* Ba6Bi3N2 (I4/mmm, No. 139), uniaxially strained by +1% along [110]: DFT-PBEsol V/N 36.1 A^3/atom
* WCoNi2Si5 (Imm2): DFT-PBEsol V/N 13.4 A^3/atom
* BCu2InSe4 (Fmm2, No. 42): DFT-r2SCAN median photon energy of the optical transitions 3.949 eV, energy relative to the I-4 ordering -3.848 meV per atom
* Ca2Ga2O5 (Ima2, No. 46), biaxially strained by +2% in the (001) plane: DFT-PBEsol (remark: doubtful) hole effective mass (harmonic mean over directions) 1.040 m_e
* OSbSe (I4/mmm, No. 139): optB86b-vdW (remark: doubtful: it includes the strain energy of another functional's geometry) formation enthalpy -0.79 eV atom⁻¹
* CoNbTa2Zr2 (C2/m, No. 12): PET-OMat-S (machine-learned potential) (remark: without LO-TO splitting) top zone-centre optical mode 258 1/cm
* AuV (P4/mmm, No. 123), uniaxially strained by -3% along [001]: DFT-r2SCAN (remark: doubtful) a 2.767 Å, unit-cell edge length c 3.977 Å, mass per unit volume 13.52 g/cm^3, average nearest-neighbor distance 2.767 Å, minimum first-shell distance around Au 2.767 Å, first-shell Au bond distance (max.) 2.790 Å
* CoCuPtSc (Pmmm, No. 47): rMS-RPBEl electronic density of states near the Fermi level (within about 0.2 eV) 0.491 states/eV per atom, mean Fermi speed 3.851 10⁵ m/s, spin polarization around the Fermi energy -57.40 %, largest on-site spin moment 1.352 μ_B
* NbO4Tl (P2/c, No. 13), at the lattice parameters of InNbO4: DFT-r2SCAN electron effective mass 0.86 m_e
* H7SrTa (P2_1/m, No. 11), at a pressure of 12 GPa: DFT-HSE06 theoretical VBM–CBM gap 1.76 eV
* In2NiPd (Pmm2, No. 25): DFT-HSE06 electronic density of states near the Fermi level (within about 0.4 eV) 0.288 states/eV per atom
* Cl4S2Sb4SeTe (Cm, No. 8): M06-SX theoretical VBM–CBM gap 2.04 eV
* CoIn2 (Fddd, No. 70), uniaxially strained by +1.5% along [001]: DFT-PBEsol theoretical VBM–CBM gap 0.00 eV
* LaSi2SrZn2 (Pmma, No. 51): DFT-PBEsol theoretical VBM–CBM gap 0.00 eV
* BIn3N2P2 (P3m1, No. 156): DFT-r2SCAN mass per unit volume 5.414 g/cm^3, average nearest-neighbor distance 2.047 Å, a 3.592 Å, unit-cell edge length c 12.22 Å, mean radius of the first coordination shell around the indium site 2.193 Å
* AuF6I (Immm, No. 71): DFT-HSE06 (remark: doubtful: it includes the strain energy of another functional's geometry) formation enthalpy -1.17 eV atom⁻¹
* AuPt4Zr5 (P4/mmm, No. 123): DFT-PBEsol (remark: doubtful: the cell is unstable against strain in DFT) incompressibility 170 GPa
* DyHS (P-6m2, No. 187): SCAN+rVV10 formation enthalpy -1.76 eV atom⁻¹
* Ga2MgTi (P4/mmm, No. 123): WC (remark: without LO-TO splitting) top zone-centre optical mode 325 1/cm
* 3C-CSi, biaxially strained by -1% in the (111) plane: AM05 hole effective mass (harmonic mean over directions) 0.510 m_e, strain energy Es 4.084 meV per atom, average in-plane stress (σxx + σyy)/2 (tensile > 0) -6.187 GPa [expt.: unstrained CSi (3C, F-43m): hole mass 0.45 m_e]
* C3Mo2Ta4 (P3m1, No. 156), at the lattice parameters of Ta4Cr2C3: DFT-PBEsol incompressibility 367 GPa
* Te4V3 (C2/m, No. 12): DFT-PBEsol electronic density of states near the Fermi level (within about 0.2 eV) 0.748 states/eV per atom, spin polarization around the Fermi energy 10.93 %, largest on-site spin moment 1.687 μ_B
* AuMgSb (P6_3/mmc, No. 194): DFT-HSE06 (remark: doubtful: it includes the strain energy of another functional's geometry) formation enthalpy -0.18 eV atom⁻¹
* B2BiKO6 (R-3, No. 148): SevenNet-0 (machine-learned potential) isotropic shear modulus μ (Hill approximation) 22.74 GPa, E_VRH 57.02 GPa, second-order elastic constant C11 104.5 GPa, second-order elastic constant C12 21.60 GPa, second-order elastic constant C13 22.53 GPa, second-order elastic constant C33 39.87 GPa